DFT results

AuPb4 (Ccce), +5.4% shear strain between [100] and [001]
functional: r2SCAN
calculated Eg: 0.00 eV

Nb3Fe2CoB (Fd-3m)
functional: PBE
formation energy from the elements: -0.16 eV/atom

SnSSe, 2D sheet
functional: PET-MAD-S 1.6 (machine-learned potential)
remark: without LO-TO splitting
maximum zone-center phonon frequency (no LO-TO splitting): 333 cm^-1

ZnGeI6, sheet
functional: PBE
remark: without LO-TO splitting
maximum zone-center phonon frequency (no LO-TO splitting): 190 cm^-1

beta-Si3N4 (P63/m), +3.6% uniaxial strain along [1-100]
functional: revPBE
orientationally averaged effective hole mass (harmonic average): 1.108 m_0

mixed-valence perovskite CsAuCl3
functional: PBE
lowest optical phonon frequency at Γ (imaginary shown as negative): 29.46 cm^-1

Mn6IrPt (P-6m2), +1% biaxial strain in the (0001) plane
functional: vdW-DF-C09
DOS at the Fermi level: 0.777 states/eV per atom

VFe2Co (P4/mmm), +1.5% uniaxial strain along [100], other dimensions held
functional: LDA
remark: doubtful
density of states N(E) averaged over approximately EF ± 0.2 eV: 1.078 states/eV per atom
mean magnitude of the group velocity on the Fermi surface: 2.021 10⁵ m/s
spin polarization ratio near the Fermi energy: -65.99 %
max. atomic spin moment ms: 1.707 μ_B